Calculated properties

1. AgZrHf (I4mm, no. 107): PBEsol Debye temperature Θ$_D$ from the average sound velocity 267.5 K